Computed values

rSCAN run on GeAs2 in Pa-3 finished: DOS near EF (about ±0.4 eV) = 0.341 states/eV per atom
r²SCAN run on ScTi2VO6 in R3, R3 order with 88% unlike pairs finished: DOS near EF (about ±0.4 eV) = 0.457 states/eV per atom, degree of spin polarisation around EF = 67.20 %, highest spin magnetic moment among all atomic sites = 2.364 μB, energy per atom referenced to the R3-ordered phase with 100% unlike pairs = 4.884 meV per atom
TM run on triclinic C4N5Te3 in P-1, #2, under 4.5 GPa finished: DOS near EF (about ±0.4 eV) = 0.201 states/eV per atom
r²SCAN run on monoclinic Ag2Au3CuIn4Sn2 in C2, #5 (remark: doubtful: a label or description may not fit the structure that was computed) finished: DOS near EF (about ±0.4 eV) = 0.391 states/eV per atom, relative energy vs. Fmm2 ordering = 1.271 meV per atom
r²SCAN run on rhombohedral C3LuNY7 in R3m, #160, under 1.5 GPa finished: DOS near EF (about ±0.4 eV) = 0.665 states/eV per atom
PBEsol run on Zr3PO in R3, R3 order with 62% unlike pairs finished: DOS near EF (about ±0.4 eV) = 0.518 states/eV per atom, energy per atom referenced to the R-3-ordered phase with 25% unlike pairs = 38.68 meV per atom
r²SCAN run on Ag10Te4SeS in C2 finished: DOS near EF (about ±0.4 eV) = 0.380 states/eV per atom
GFN1-xTB (tight binding) run on trigonal Pt3S3Se7Ti2 in P3m1, #156, strained +1.8% in shear between [11-20] and [1-100] finished: DOS near EF (about ±0.4 eV) = 0.855 states/eV per atom
MN15-L run on orthorhombic IrPb in Cmcm, #63 finished: DOS near EF (about ±0.4 eV) = 0.469 states/eV per atom
PBEsol run on tetragonal O10YZr4 in I4/m, #87, strained +3% in shear between [110] and [001] finished: DOS near EF (about ±0.4 eV) = 0.511 states/eV per atom, energy difference ΔE with respect to the unstrained lattice = 2.045 meV per atom, τ_shear = 1.943 GPa
HISS run on tetragonal Al3NiPtRh in P4mm, #99 finished: DOS near EF (about ±0.4 eV) = 0.244 states/eV per atom
MGGAC run on orthorhombic Ni2Sc7Te2 in Imm2, #44 finished: DOS near EF (about ±0.4 eV) = 0.751 states/eV per atom
HSE12s run on CoCu15 in P-6m2 finished: DOS near EF (about ±0.4 eV) = 0.233 states/eV per atom, degree of spin polarisation around EF = -2.44 %, highest spin magnetic moment among all atomic sites = 2.124 μB
LDA run on tetragonal La5S8Zn in I-4, #82 finished: DOS near EF (about ±0.4 eV) = 0.236 states/eV per atom
PBEsol run on Au7AgCuSn3 in Imm2, +1.2% uniaxial strain along [010] finished: DOS near EF (about ±0.4 eV) = 0.306 states/eV per atom, energy difference ΔE with respect to the unstrained lattice = 0.441 meV per atom, uniaxial stress (tension positive) = 0.600 GPa
GAM run on Mg2ScNi9 in R-3m, +2% biaxial strain in the (0001) plane, other dimensions held finished: DOS near EF (about ±0.4 eV) = 1.079 states/eV per atom, degree of spin polarisation around EF = -46.09 %, highest spin magnetic moment among all atomic sites = 0.410 μB
LDA run on GaBN2 in P-6m2 finished: DOS near EF (about ±0.4 eV) = 0.064 states/eV per atom
rVV10 run on trigonal AlGa7Te8 in P3m1, #156, in the Ga7AlSe8 lattice finished: DOS near EF (about ±0.4 eV) = 0.061 states/eV per atom, Hill shear modulus = 29.84 GPa, VRH Young's modulus = 78.73 GPa, c11 = 121.2 GPa, c12 = 55.95 GPa, c13 = 45.51 GPa
MVS run on tetragonal FeIr2Zn in P4/mmm, #123, under biaxial strain of +2% in the (001) plane finished: DOS near EF (about ±0.4 eV) = 0.637 states/eV per atom, degree of spin polarisation around EF = -5.82 %, highest spin magnetic moment among all atomic sites = 3.209 μB
PBEsol run on orthorhombic GaRhTa in Pnma, #62, in the ScRhGa lattice finished: DOS near EF (about ±0.4 eV) = 0.675 states/eV per atom
r²SCAN run on TaAu6Ni in P4/mmm finished: DOS near EF (about ±0.4 eV) = 1.020 states/eV per atom
PBEsol run on orthorhombic Ag2CoSc3 in Cmmm, #65, under biaxial strain of +2.4% in the (001) plane, other dimensions fixed finished: DOS near EF (about ±0.4 eV) = 0.814 states/eV per atom, energy difference ΔE with respect to the unstrained lattice = 13.10 meV per atom, avg. in-plane stress (+ = tension) = 4.825 GPa
PBEsol run on orthorhombic BaBi4CaIn2 in Imma, #74, in the BaCaMg2Bi4 lattice (remark: doubtful) finished: DOS near EF (about ±0.4 eV) = 0.624 states/eV per atom
LDA run on orthorhombic RuSiTi in Pnma, #62 (remark: doubtful: the average over energy may be far from the value at the Fermi level itself, and can even change the other way) finished: DOS near EF (about ±0.4 eV) = 0.600 states/eV per atom
LDA run on trigonal HfNbS4 in P-3m1, #164 finished: DOS near EF (about ±0.4 eV) = 0.366 states/eV per atom
rVV10 run on monoclinic Mo3S7SeV in Cm, #8, under uniaxial strain of -3% in the [001] direction, other dimensions fixed finished: DOS near EF (about ±0.4 eV) = 0.354 states/eV per atom, energy difference ΔE with respect to the unstrained lattice = 10.55 meV per atom, uniaxial stress (tension positive) = -6.202 GPa
SCAN+rVV10 run on trigonal Ge4Ni6Pt in P3m1, #156 finished: DOS near EF (about ±0.4 eV) = 0.573 states/eV per atom
r²SCAN run on orthorhombic titanium monoselenide (TiSe) in Pnma, #62 finished: DOS near EF (about ±0.4 eV) = 0.573 states/eV per atom
AM05 run on hexagonal InO3Ti4 in P63/mmc, #194 finished: DOS near EF (about ±0.4 eV) = 0.576 states/eV per atom
HISS run on cubic silicon ditelluride (SiTe2) in Pa-3, #205, under uniaxial strain of +1.6% in the [111] direction, other dimensions fixed finished: DOS near EF (about ±0.4 eV) = 0.451 states/eV per atom
PBEsol run on orthorhombic CoIr2Ni3Pd2Si4 in Pmm2, #25 finished: DOS near EF (about ±0.4 eV) = 0.561 states/eV per atom, relative energy vs. Fmm2 ordering = 3.739 meV per atom
r²SCAN run on Sr3Ta2TiO9 in P-3m1 finished: DOS near EF (about ±0.4 eV) = 0.230 states/eV per atom